Computed values

Q: What does r²SCAN molecular dynamics give for the recoil ejection of MgF from the surface of MgO(100) with 2 F substituted for each O at 2.8 per nm², from the bare surface (kick along the outward normal to the group MgF as a whole with ligands that it shared with its neighbours, which has 3 Mg-F and 1 F-Mg bonds to the surface and whose Mg is outermost, 1.41 nm² cell at 0 K, one trajectory after a recoil of 15.66 eV)?
A: The height gain of the MgF after 6.51 fs is 0.540 Å, the height gain of the MgF after 13.23 fs is 1.07 Å, the height gain of the MgF after 20.01 fs is 1.56 Å, the height gain of the MgF after 26.69 fs is 2.00 Å, the height gain of the MgF after 35.38 fs is 2.53 Å and the height gain of the MgF after 44.93 fs is 3.04 Å.